DFT results

| formula | symmetry | case | method | remark | result |
|---|---|---|---|---|---|
| SiOCH, modeled as methylated amorphous SiO₂ with 2.8 Si-CH₃ and 1.4 OH per nm² | - | reaction [C4H9O3P]H* + Ru(EtCp)2 → [C4H9O3P]Ru(EtCp)* + EtCpH (Ru(EtCp)2 = bis(ethylcyclopentadienyl)ruthenium) at a full inhibitor layer of butylphosphonic acid (bound by BuPO3H2 + OH* → PC4H10O3* + H2O; 0.7 per nm²), cell footprint 1.45 nm², gas pressure set to 10 Pa | transition-state theory on HSE06-D3(BJ)//r²SCAN+rVV10 | not checked against measurements; one patch of a glass that a learned potential made; the slab may have a lower form; with estimated vibrations | log10 of the net turnover frequency in s⁻¹ at 150 °C, neglecting competing reactions -15.4; log10 of the net turnover frequency in s⁻¹ at 250 °C, neglecting competing reactions -12.7; log10 of the net turnover frequency in s⁻¹ at 350 °C, neglecting competing reactions -10.9 |
| diamond cubic Si | - | H interstitial adjacent to substitutional Au, charge 0, spin 1, about Cs symmetry, nucleus: Si with 4 Si at 2.35 to 2.36 Å, 3.77 Å from the atom with the most spin, mean of 2 alike | DD-PBE0 on HSE06 geometries | the ground state is unsure; the isotropic part lacks core polarization | A_iso(²⁹Si) -8.85 MHz; ²⁹Si anisotropic hyperfine parameter b (with A∥ = a + 2b) -2.22 MHz |
| LiIrIn2 | Fm-3m | r2SCAN structure | HSE06 + Boltzmann transport with a constant mean free path | the same calculation in r2SCAN missed its lab check | ordinary RH at 295 K (low-field limit, negative if electron-like) 0.743 ×10⁻¹⁰ m³/C |
| a-ZrO₂ | - | one He atom, transition state with closest guest–host pair He···O at 1.90 Å, in one cell's bottleneck, bounded by a ring of 4 Zr plus 4 O and centred 1.62 Å from the nearest atom of the glass without the guest | r²SCAN+rVV10 | a learned potential made the glass | Bader atomic charge Q(He) -0.03 e; maximum displacement d_max of any glass atom 0.42 Å; glass deformation energy E_def 0.54 eV |